## C6H6(a) + O(a) → cyclo[CCHCHCHCHCH](a) + OH(a) step on the Ru(10-15) slab
harmonic transition-state theory on r2SCAN+rVV10//rev-vdW-DF2 results
remark: the same calculation in rev-vdW-DF2 missed its lab check on barriers
log₁₀(k1/s⁻¹), forward step, per site with θ = 1 for each adsorbed reactant, T = 200 °C: -1.2
log₁₀(k1/s⁻¹), forward step, per site with θ = 1 for each adsorbed reactant, T = 300 °C: 1.2
log₁₀(k1/s⁻¹), forward step, per site with θ = 1 for each adsorbed reactant, T = 400 °C: 2.9
300 °C reverse rate constant per site at unit coverages, log10(k/s⁻¹): 1.3